CaPbGeO4 (Fdd2, no. 43); GGA-PBEsol; one-third of the trace of the high-frequency dielectric tensor 4.548; static refractive index n(0) averaged over directions 2.132
InGa7P8 (I-4m2, no. 119); DFT-LDA; calculated maximum bandgap in the neighbourhood of the Fermi energy 1.265 eV; calculated occupied-unoccupied gap 1.265 eV